At the GGA-PBEsol level, ScHfV2P2 (I4mm) shows an elastic constant C33 of 340.5 GPa, an elastic constant C44 of 106.4 GPa, a Poisson's ratio (Hill average) of 0.255, a longitudinal speed of sound in a polycrystal of 6.524 km/s, a transverse speed of sound in a polycrystal of 3.741 km/s and an elastic Debye temperature of 504.7 K.

According to r2SCAN meta-GGA, Co₄Al₃Sn (P4/mmm, no. 123) has an elastic constant C33 of 282.1 GPa, an elastic constant C44 of 90.52 GPa, a Poisson's ratio (Hill average) of 0.278, a longitudinal speed of sound in a polycrystal of 6.541 km/s, a transverse speed of sound in a polycrystal of 3.626 km/s and an elastic Debye temperature of 523.0 K.